Calculations on the a-Sc0.8Al0.2O1.5/GaN heterojunction with dielectric-dependent PBE0 (remark: a learned potential made the glass) yield a theoretical insulator bandgap E_g of 6.037 eV.
Calculations on the a-Y0.6Si0.4O1.7/SiGe heterojunction with dielectric-dependent PBE0 (remark: a learned potential made the glass; this method failed its lab check) yield a theoretical insulator bandgap E_g of 6.907 eV.
Calculations on the a-Nb0.5Ti0.5O1.37N0.59/GaN heterojunction with dielectric-dependent PBE0 (remark: a learned potential made the glass) yield a theoretical insulator bandgap E_g of 3.056 eV.
With dielectric-dependent PBE0, we obtain for the a-TaO1.82N0.45/1L WS2 heterojunction (remark: a learned potential made the glass; this method failed its lab check) a theoretical insulator bandgap E_g of 4.175 eV.
With dielectric-dependent PBE0, we obtain for amorphous Sc0.6Ti0.4O1.7 on 4H-SiC (remark: a learned potential made the glass) a theoretical insulator bandgap E_g of 5.231 eV.
With dielectric-dependent PBE0, we obtain for amorphous Si0.7Al0.3O0.74N0.74 on SiGe3 (remark: a learned potential made the glass; this method failed its lab check) a theoretical insulator bandgap E_g of 5.964 eV.
With dielectric-dependent PBE0, we obtain for the a-Zr0.9Hf0.1O2/Si heterojunction (remark: a learned potential made the glass; this method failed its lab check) a theoretical insulator bandgap E_g of 5.576 eV.
Calculations on the a-Hf0.7Si0.3O2/Ge heterojunction with dielectric-dependent PBE0 (remark: a learned potential made the glass; this method failed its lab check) yield a theoretical insulator bandgap E_g of 6.901 eV.
Calculations on the a-Sc0.9Ba0.1O1.45/4H-SiC heterojunction with dielectric-dependent PBE0 (remark: a learned potential made the glass) yield a theoretical insulator bandgap E_g of 5.878 eV.
Calculations on the a-Zr0.6Al0.4O1.8/1L WS2 heterojunction with dielectric-dependent PBE0 (remark: a learned potential made the glass; this method failed its lab check) yield a theoretical insulator bandgap E_g of 6.080 eV.
With dielectric-dependent PBE0, we obtain for the a-Tm0.6Al0.4O0.91N0.39/InGaAs2 heterojunction (remark: a learned potential made the glass; this method failed its lab check; 4f levels left out) a theoretical insulator bandgap E_g of 4.179 eV.
With dielectric-dependent PBE0, we obtain for amorphous P0.5Ti0.5O1.93N0.21 on GaN (remark: a learned potential made the glass) a theoretical insulator bandgap E_g of 5.542 eV.
With dielectric-dependent PBE0, we obtain for the a-PrTaO4/GaN heterojunction (remark: a learned potential made the glass; 4f levels left out) a theoretical insulator bandgap E_g of 5.961 eV.
With dielectric-dependent PBE0, we obtain for amorphous Ti0.8Mg0.2O1.54N0.17 on 4H-SiC (remark: a learned potential made the glass) a theoretical insulator bandgap E_g of 4.105 eV.
With dielectric-dependent PBE0, we obtain for amorphous Al0.6Sc0.4O1.29N0.14 on GaN (remark: a learned potential made the glass) a theoretical insulator bandgap E_g of 5.926 eV.
With dielectric-dependent PBE0, we obtain for the a-Hf0.6Ti0.4O2/GaN heterojunction (remark: a learned potential made the glass) a theoretical insulator bandgap E_g of 5.333 eV.